ωB97X-D3(BJ) run on the gas-phase protolysis SiCl4 + PH3 → PH2SiCl3 + HCl finished: molar reaction entropy ΔrS at T = 298 K and p = 1 bar = 17.1 J/(mol K), ZPE contribution to the enthalpy of reaction = -2.2 kJ mol⁻¹
ωB97X-D3(BJ) run on gas-phase reaction EtCpRh(CO)2 + CH3OH → Rh(CH3O)(CO)2 + EtCpH, EtCpH: 1-ethylcyclopentadiene finished: molar reaction entropy ΔrS at T = 298 K and p = 1 bar = 31.7 J/(mol K), ZPE contribution to the enthalpy of reaction = -3.1 kJ mol⁻¹
ωB97X-D3(BJ) run on the gas-phase abstraction Nb(CH3)3Cl2 + Cl → Nb(CH2)(CH3)2Cl2 + HCl (remark: a species has a lower, rearranged form) finished: molar reaction entropy ΔrS at T = 298 K and p = 1 bar = 35.2 J/(mol K), ZPE contribution to the enthalpy of reaction = -16.2 kJ mol⁻¹
ωB97X-D3(BJ) run on gas-phase hydride-for-chloride exchange Cp2MoH2 + TiCl4 → Cp2MoHCl + TiHCl3 finished: molar reaction entropy ΔrS at T = 298 K and p = 1 bar = 18.7 J/(mol K), ZPE contribution to the enthalpy of reaction = -1.8 kJ mol⁻¹
ωB97X-D3(BJ) run on gas-phase reaction MoCp2 + cyclo[NHSiH2NHSiH2] → MoH(cyclo[NSiH2NHSiH2])Cp2, second reactant: a molecular model of a silazane ring of two Si; surface modeled: silicon nitride (remark: a structure keeps a stray imaginary mode) finished: molar reaction entropy ΔrS at T = 298 K and p = 1 bar = -186.5 J/(mol K), ZPE contribution to the enthalpy of reaction = 6.0 kJ mol⁻¹
ωB97X-D3(BJ) run on bimolecular metathesis of gaseous SiH2(CH3)(N(CH3)2) and Al(CH3)3 to gaseous SiH(CH3)2(N(CH3)2) and AlH(CH3)2 finished: molar reaction entropy ΔrS at T = 298 K and p = 1 bar = 4.5 J/(mol K), ZPE contribution to the enthalpy of reaction = -0.3 kJ mol⁻¹
ωB97X-D3(BJ) run on the gas-phase addition W((CH3)3CN)2(N(CH3)2)2 + H2O → W((CH3)3CNH)((CH3)3CN)(N(CH3)2)2(OH) finished: molar reaction entropy ΔrS at T = 298 K and p = 1 bar = -172.8 J/(mol K), ZPE contribution to the enthalpy of reaction = 16.5 kJ mol⁻¹
ωB97X-D3(BJ) run on homogeneous gas reaction in which RhCl3 and SiH2Cl2 swap ligands to yield RhHCl2 and SiHCl3 (remark: a ground state's spin is unsure) finished: molar reaction entropy ΔrS at T = 298 K and p = 1 bar = 11.9 J/(mol K), ZPE contribution to the enthalpy of reaction = -3.4 kJ mol⁻¹
ωB97X-D3(BJ) run on the gas-phase ligand exchange InCl3 + In(CH3)3 → In(CH3)Cl2 + In(CH3)2Cl finished: molar reaction entropy ΔrS at T = 298 K and p = 1 bar = 6.1 J/(mol K), ZPE contribution to the enthalpy of reaction = 3.7 kJ mol⁻¹
ωB97X-D3(BJ) run on gas-phase reaction RuO4 + Si(OSiH3)3 → RuO3 + Si(O)(OSiH3)3, second reactant: a molecular model of an E′ centre, which is a threefold Si with an unpaired electron; surface modeled: silica (remark: the pair has a much lower bound form, so the molecule may stay on the site instead) finished: molar reaction entropy ΔrS at T = 298 K and p = 1 bar = 30.7 J/(mol K)
ωB97X-D3(BJ) run on protonolysis reaction Sn(CH3O)3Cl(g) + CH3OH(g) → Sn(CH3O)4(g) + HCl(g) finished: molar reaction entropy ΔrS at T = 298 K and p = 1 bar = -13.7 J/(mol K), ZPE contribution to the enthalpy of reaction = -11.6 kJ mol⁻¹
ωB97X-D3(BJ) run on the gas-phase protolysis GeH4 + PH3 → GeH3PH2 + H2 finished: molar reaction entropy ΔrS at T = 298 K and p = 1 bar = -4.4 J/(mol K), ZPE contribution to the enthalpy of reaction = -7.8 kJ mol⁻¹
ωB97X-D3(BJ) run on homogeneous gas reaction in which Al(CH3)2Cl and SnCl4 swap ligands to yield Al(CH3)Cl2 and Sn(CH3)Cl3 finished: molar reaction entropy ΔrS at T = 298 K and p = 1 bar = 9.7 J/(mol K), ZPE contribution to the enthalpy of reaction = 3.8 kJ mol⁻¹
ωB97X-D3(BJ) run on gas-phase abstraction from RuCl2(CO)3 by SiCl3 to form RuCl(CO)3 and SiCl4 finished: molar reaction entropy ΔrS at T = 298 K and p = 1 bar = -15.0 J/(mol K), ZPE contribution to the enthalpy of reaction = -0.6 kJ mol⁻¹
ωB97X-D3(BJ) run on the gas-phase abstraction Rh(MeCp)(chd) + F → Rh(cyclo[C(CH2)CHCHCHCH])(chd) + HF, chd: 1,3-cyclohexadiene finished: molar reaction entropy ΔrS at T = 298 K and p = 1 bar = 17.3 J/(mol K), ZPE contribution to the enthalpy of reaction = -12.0 kJ mol⁻¹
ωB97X-D3(BJ) run on homogeneous gas reaction in which Ti(CH3)3Br and Al(CH3)3 swap ligands to yield Ti(CH3)4 and Al(CH3)2Br finished: molar reaction entropy ΔrS at T = 298 K and p = 1 bar = -1.1 J/(mol K), ZPE contribution to the enthalpy of reaction = -2.6 kJ mol⁻¹
ωB97X-D3(BJ) run on the gas-phase ligand exchange Ni(dmap)2 + AlH3 → NiH(dmap) + AlH2(dmap), dmap: 1-dimethylamino-2-propoxide finished: molar reaction entropy ΔrS at T = 298 K and p = 1 bar = 67.9 J/(mol K), ZPE contribution to the enthalpy of reaction = 2.6 kJ mol⁻¹
ωB97X-D3(BJ) run on gas-phase reaction EtCpRh(CO)2 + N2H4 → Rh(NH2NH)(CO)2 + EtCpH, EtCpH: 1-ethylcyclopentadiene finished: molar reaction entropy ΔrS at T = 298 K and p = 1 bar = 17.9 J/(mol K), ZPE contribution to the enthalpy of reaction = -0.9 kJ mol⁻¹
ωB97X-D3(BJ) run on protonolysis reaction Al(CH3O)F2(g) + CH3OH(g) → Al(CH3O)2F(g) + HF(g) finished: molar reaction entropy ΔrS at T = 298 K and p = 1 bar = -17.5 J/(mol K), ZPE contribution to the enthalpy of reaction = -6.2 kJ mol⁻¹
ωB97X-D3(BJ) run on gas-phase ligand exchange MoCp2Cl2 + AlCl3 → MoCpCl3 + AlCpCl2 finished: molar reaction entropy ΔrS at T = 298 K and p = 1 bar = 50.4 J/(mol K), ZPE contribution to the enthalpy of reaction = -6.8 kJ mol⁻¹
ωB97X-D3(BJ) run on the gas-phase protolysis TaH3Cp2 + HI → TaH2Cp2I + H2 finished: molar reaction entropy ΔrS at T = 298 K and p = 1 bar = -33.4 J/(mol K), ZPE contribution to the enthalpy of reaction = -1.6 kJ mol⁻¹
ωB97X-D3(BJ) run on the gas-phase reaction HfI4 + Si(OSiH3)3 → HfI3 + SiI(OSiH3)3, second reactant: a molecular model of an E′ centre, which is a threefold Si with an unpaired electron; surface modeled: silica finished: molar reaction entropy ΔrS at T = 298 K and p = 1 bar = 0.0 J/(mol K)
ωB97X-D3(BJ) run on gas-phase reaction Mo(CO)5 + SiH(OSiH3)3 → MoH(Si(OSiH3)3)(CO)5, second reactant: a molecular model of a hydride; surface modeled: silica (remark: the bond is only partly broken in the product) finished: molar reaction entropy ΔrS at T = 298 K and p = 1 bar = -178.0 J/(mol K), ZPE contribution to the enthalpy of reaction = 2.9 kJ mol⁻¹
ωB97X-D3(BJ) run on the gas-phase protolysis Rh(C2H4)2(acac) + HBr → Rh(C2H4)2Br + Hacac, Hacac: acetylacetone (enol), acac: acetylacetonate finished: molar reaction entropy ΔrS at T = 298 K and p = 1 bar = 55.4 J/(mol K), ZPE contribution to the enthalpy of reaction = 9.9 kJ mol⁻¹
ωB97X-D3(BJ) run on protonolysis reaction SnH3(CH3)(g) + H2(g) → SnH4(g) + CH4(g) finished: molar reaction entropy ΔrS at T = 298 K and p = 1 bar = 0.9 J/(mol K), ZPE contribution to the enthalpy of reaction = 12.3 kJ mol⁻¹